Within r2SCAN+U, Bi2FeGaO6 [No. 7] is found to have a maximum longitudinal piezoelectric constant e_33 of 5.20 C/m2, a largest d_33 over all crystal orientations of 138.1 pC/N, a max. piezoelectric shear coefficient d_shear of 273.6 pC/N, a hydrostatic piezoelectric coefficient d_h of 29.2 pC/N and a maximum effective transverse piezoelectric coefficient e31,f of 7.74 C/m2.
Within r²SCAN, Sc3BiN [No. 221] is found to have an enthalpy of formation of -1.1 eV per atom.